Calculated properties

1. RbAlTe2 (space group I4/mcm): r2SCAN+rVV10 mean atomic volume 33.7 Å³ per atom
2. LiMn4Ge3Te8 (space group P4mm): DFT-r2SCAN mean atomic volume 29.0 Å³ per atom